First-principles data

trigonal Al₂As₃Ga₂Sb (P3m1, #156) by DFT (r2SCAN) (remark: doubtful: it includes the strain energy of another functional's geometry) => energy of mixing from GaAlSb2 and GaAlAs2 in the P3m1 structure 19.60 meV/atom
orthorhombic ditantalum pentoxide (Ta₂O₅) (Pmmn, #59), (010) surface plane, 19.7 Å film by DFT (r2SCAN) (remark: doubtful: it includes the strain energy of another functional's geometry) => surface energy 0.85 J/m²
L10 GaMn (P4/mmm, #123) by DFT (PBEsol) => lattice constant a 2.671 Å, lattice constant c 3.577 Å
monoclinic Cd₂HgMg₂Te₆Zn (C2, #5) by DFT (PBE) => hole mass (harmonic mean over directions) 0.225 m_e, highest zone-centre vibration of the computed cell 272.4 cm⁻¹, energy of mixing from MgCdHgTe3 and MgCdZnTe3 in the Imm2 structure -1.138 meV/atom
cubic lithium cesium chromate (CsLiCrO₄) (F-43m, #216), (110) surface plane, 14.5 Å film by PBE0 (remark: doubtful) => electron affinity 3.41 eV
orthorhombic CGeSi₂(100) (Pmn2₁, #31), 8.6 Å film by RPBE (remark: doubtful: it includes the strain energy of another functional's geometry) => surface energy 0.81 J/m²
triclinic Br₂NbSe₂ (P-1, #2), two-dimensional crystal, 1 layer by DFT (PBEsol) (remark: doubtful) => hole mass (harmonic mean over directions) 2.952 m_e
B19 IrW(100) (Pmma, #51), 8.9 Å film by DFT (r2SCAN) => theoretical band gap 0.00 eV